Computed values

Q: What does TASK give for a C dangling bond (backed by three Si) near the interface of SiO2 on the polar faces of 4H-SiC (model 4) (0.9 Å into the 4H-SiC from interface 2, the C face, (000-1), of 4H-SiC against SiO2) (remark: one site in one model; one charge is only metastable; the same calculation in HSE06 failed its lab check)?
A: The (+1/0) charge transition level above the VBM of 4H-SiC is -0.38 eV.